Calculated properties

compound  case  method  remark  result
clean alpha-Al₂O₃ (11̄02)  ordered monolayer of the sulfonic acid C4H10O3S (R-SO3H → RSO3* + H*, R = butyl, H* on a surface anion), 2.74 molecules per nm², 2 per cell  r²SCAN+rVV10 on rev-vdW-DF2 geometries  not checked against measurements  energy of reaction per attached molecule starting from the unfunctionalised substrate and the gas (negative if downhill) -3.92 eV
bare (101̄0)-oriented GaN surface  ordered monolayer of the phosphonic acid C11H25O4P (R-PO(OH)2 → RPO3H* + H*, R = 11-hydroxyundecyl, H* on a surface anion), 4.06 molecules per nm², 2 per cell  r²SCAN+rVV10 on rev-vdW-DF2 geometries  not checked against measurements; protons moved, so the layer isn't quite the equation's product  energy of reaction per attached molecule starting from the unfunctionalised substrate and the gas (negative if downhill) -5.56 eV
adsorbate-free rutile-type TiO₂(110)  ordered monolayer of the phosphonic acid C6H6F9O3P (R-PO(OH)2 → RPO3H* + H*, R = 1H,1H,2H,2H-perfluorohexyl, H* on a surface anion), 2.09 molecules per nm², 2 per cell  r²SCAN+rVV10 on rev-vdW-DF2 geometries  not checked against measurements; sensitive to the slab's thickness  energy of reaction per attached molecule starting from the unfunctionalised substrate and the gas (negative if downhill) -3.46 eV
adsorbate-free rutile-type SnO₂(110)  ordered monolayer of the amine C4H11N (R-NH2 → RNH2*, R = butyl), 3.11 molecules per nm², 2 per cell  optB88-vdW on rev-vdW-DF2 geometries  not checked against measurements; sensitive to the slab's thickness  energy of reaction per attached molecule starting from the unfunctionalised substrate and the gas (negative if downhill) -2.23 eV
clean Rh(111)  ordered monolayer of the sulfonic acid C4H10O3S (R-SO3H → RSO3* + ½ H2, R = butyl), 4.6 molecules per nm², 2 per cell  optB88-vdW on rev-vdW-DF2 geometries  not checked against measurements  energy of reaction per attached molecule starting from the unfunctionalised substrate and the gas (negative if downhill) -1.65 eV
H-terminated Si(111) (one H per surface Si atom)  ordered monolayer of the alkene C9H10 (Si-H* + R-CH=CH2 → Si-CH2CH2R*, R = benzyl), 5.21 molecules per nm², 2 per cell  optB88-vdW on rev-vdW-DF2 geometries  not checked against measurements  energy of reaction per attached molecule starting from the unfunctionalised substrate and the gas (negative if downhill) -1.57 eV
bare (101̄0)-oriented AlN surface  ordered monolayer of the phosphonic acid C18H39O3P (R-PO(OH)2 → RPO3H* + H*, R = octadecyl, H* on a surface anion), 2.59 molecules per nm², 2 per cell  r²SCAN+rVV10 on rev-vdW-DF2 geometries  not checked against measurements; protons moved, so the layer isn't quite the equation's product  energy of reaction per attached molecule starting from the unfunctionalised substrate and the gas (negative if downhill) -8.18 eV
bare tetragonal SrTiO3(001), TiO2-ended  ordered monolayer of the amine C6H7N (R-NH2 → RNH2*, R = phenyl), 2.2 molecules per nm², 2 per cell  optB88-vdW on rev-vdW-DF2 geometries  not checked against measurements  energy of reaction per attached molecule starting from the unfunctionalised substrate and the gas (negative if downhill) -1.55 eV
clean Ir(111)  ordered monolayer of the thiol C11H25NS (R-SH → RS* + ½ H2, R = 11-aminoundecyl), 4.49 molecules per nm², 2 per cell  BEEF-vdW on rev-vdW-DF2 geometries  not checked against measurements; a thicker slab probably binds a little more strongly  energy of reaction per attached molecule starting from the unfunctionalised substrate and the gas (negative if downhill) -2.09 eV
bare Pt(111)  ordered monolayer of the carboxylic acid C13H23F3O2 (R-COOH → RCOO* + ½ H2, R = 12,12,12-trifluorododecyl), 4.28 molecules per nm², 2 per cell  r²SCAN+rVV10 on rev-vdW-DF2 geometries  not checked against measurements  energy of reaction per attached molecule starting from the unfunctionalised substrate and the gas (negative if downhill) -1.41 eV; φ (uncoated substrate) 5.84 eV
bare WC(0001), ending in W  ordered monolayer of the thiol C12H26S (R-SH → RS* + ½ H2, R = dodecyl), 4.55 molecules per nm², 1 per cell  BEEF-vdW on rev-vdW-DF2 geometries  not checked against measurements  energy of reaction per attached molecule starting from the unfunctionalised substrate and the gas (negative if downhill) -2.75 eV; φ (uncoated substrate) 5.09 eV
bare Cu(110)  ordered monolayer of the amine C6H7N (R-NH2 → RNH2*, R = phenyl), 4.46 molecules per nm², 2 per cell  optB88-vdW on rev-vdW-DF2 geometries  not checked against measurements; a thicker slab binds a little more weakly  energy of reaction per attached molecule starting from the unfunctionalised substrate and the gas (negative if downhill) -1.13 eV